Computed values

SrGaH5 (F-43m)
functional: DFT (PBEsol)
remark: without LO-TO splitting
highest phonon wavenumber at q = 0 (without LO–TO splitting): 1795 cm⁻¹

Cs3Li2Cl5 (Imm2), on the lattice of Cs3Li2Br5
functional: DFT (PBEsol)
remark: without LO-TO splitting
highest phonon wavenumber at q = 0 (without LO–TO splitting): 365 cm⁻¹

HfTiN2S (I4mm), -1% biaxial strain in the (001) plane
functional: DFT (PBEsol)
remark: without LO-TO splitting
highest phonon wavenumber at q = 0 (without LO–TO splitting): 691 cm⁻¹

IrKSe2 (R3m, #160)
functional: PET-OMat-S (machine-learned potential)
remark: without LO-TO splitting
highest phonon wavenumber at q = 0 (without LO–TO splitting): 210 cm⁻¹

Al4NbTi3 (Pm, #6)
functional: DFT (PBEsol)
remark: without LO-TO splitting
highest phonon wavenumber at q = 0 (without LO–TO splitting): 363 cm⁻¹

NbScCa2O6 (Fm-3m, #225)
functional: DFT (PBEsol)
remark: without LO-TO splitting
highest phonon wavenumber at q = 0 (without LO–TO splitting): 891 cm⁻¹

Na2ThSb2 (P-3m1)
functional: PET-OMat-S (machine-learned potential)
remark: without LO-TO splitting
highest phonon wavenumber at q = 0 (without LO–TO splitting): 171 cm⁻¹

Au9Pd2Li (P-3m1, #164)
functional: PET-OMat-S (machine-learned potential)
remark: without LO-TO splitting
highest phonon wavenumber at q = 0 (without LO–TO splitting): 272 cm⁻¹